DFT results

| Compound | Space group | System | Functional | Volume per atom [A^3/atom] |
|---|---|---|---|---|
| Rh<sub>3</sub>IrAl<sub>4</sub> | P4/mmm, No. 123 | pressurized to 10 GPa | LAK | 13 |
| MgTaCoAu | P4mm, No. 99 | - | r²SCAN | 16 |